DFT results

Ga2AlP3 (space group #156), iron replacing gallium (site 1 of 2), substitution level 1/8 | PBEsol (remark: doubtful) | net spin moment of the cell: 3.083 μB
Sn2Si4C5Ge (space group #6) | PBE | lattice constant a: 5.907 Å | lattice constant b: 3.327 Å | lattice constant c: 8.467 Å | density: 4.815 g/cm³ | mean distance to the nearest neighbour: 1.975 Å | β of the conventional cell: 91.09 °
Zr4NbN5 (space group C2/m), O substituting for N (next to 6 Zr), 20% O | LAK | density of states within about 0.4 eV of the Fermi level: 0.317 states/eV per atom
MgCuAl2 (space group Cmcm), (001) surface, 10.6 Å film | PBEsol | surface energy: 1.58 J/m²
RuRhAl2 (space group #123) | PBE (remark: doubtful: it includes the strain energy of another functional's geometry) | formation energy: -0.88 eV per atom
PtNiSi2 (space group #26), (110) slab, 8.8 Å slab | PBEsol | density of states within about 0.2 eV of the Fermi level: 0.359 states/eV per atom
ordered Cd0.5Hg0.5Se (space group #156), (11-20) slab, 6.5 Å slab | PBEsol | surface energy: 0.25 J/m²
ordered Si0.5Ge0.5 (space group #186), lead replacing germanium (site 1 of 2), substitution level 1/16 | MACE-MPA-0 (machine-learned potential) | substitution energy: 1.18 eV
Mn2Co21B6 (space group Fm-3m), Pd substituting for Co (12-fold site), 1 in 21 | PBEsol | substitution energy: 0.34 eV
HfZrSi2O8 (space group I-4m2), neutral Si vacancy (site 1 of 2), 36-atom cell | PBE | mean outward shift of the defect site's first shell of neighbours: 0.073 Å | largest shift of a host atom: 0.111 Å
MgZn4SSe4 (space group #160), (11-20) slab, 4.0 Å slab | vdW-DF-C09 | electron affinity: 3.18 eV
ordered Sn0.25Ge0.125Si0.625 (space group #38), neutral silicon-on-germanium antisite, calculated in a cell of 32 atoms | HSE06 | calculated widest gap near the Fermi level: 0.663 eV | calculated gap between filled and empty levels: 0.663 eV
CuPt-ordered GaAs0.5Sb0.5 (space group #160), (11-20) slab, 10.4 Å slab | PBE (remark: doubtful: it includes the strain energy of another functional's geometry) | surface energy: 0.45 J/m²
α-NaFeO2-type SrHfN2, (11-20) slab, 6.6 Å slab | HSE06@PBE | ionization potential: 3.37 eV
Ge2NCl (space group #31), nanosheet, 1 monolayer | HSE06@PBE | ionization potential: 5.73 eV
ordered AlTe0.5Se0.5 (space group #160), nanosheet, 3 layers thick | LDA | calculated smallest direct gap: 1.640 eV
Ti2CoCuSb2 (space group #160) | PBEsol | formation energy: -0.36 eV per atom
B2NP (space group #156), silicon replacing phosphorus, substitution level 1/9 | PBEsol | substitution energy: 1.50 eV
ordered In0.5Ga0.5O (space group #160), nanosheet, 1 monolayer | PBE+D3(BJ) (remark: doubtful) | electron affinity: 5.51 eV
ThCr2Si2-type BaPd2As2, (100) slab, 8.9 Å slab | LDA+SOC | work function: 3.97 eV
Ni3Te2 (space group #11), (010) slab, 3.8 Å slab | MACE-MPA-0 (machine-learned potential) | surface energy: 0.70 J/m²
ZrBr3 (zirconium tribromide) (space group #193) | LDA (remark: doubtful) | density of states within about 0.4 eV of the Fermi level: 0.343 states/eV per atom
Ga4AlAs3PSb (space group Cm) | GFN1-xTB (tight binding) | volume: 24.1 Å³ per atom
WMoSi4 (space group P4/mmm) | PBE | density of states within about 0.2 eV of the Fermi level: 0.086 states/eV per atom